At the rev-vdW-DF2 level, AuBNBr in P3m1 (constrained to the AuBNCl lattice) shows an average nearest-neighbor distance ⟨d_NN⟩ of 1.779 angstrom and an average distance from the Br site to its 3 nearest neighbors of 2.256 angstrom.
At the GGA-PBE level, MgCdGa4O8 in F-43m ((001)-plane biaxial strain: -2%) shows a lowest Γ-point phonon frequency excluding acoustic modes (imaginary reported as negative) of 120.0 cm-1, an ε_∞ (isotropic average) of 4.097, a static refractive index n(0) averaged over directions of 2.024 and a Δn (n_e − n_o) of 0.013.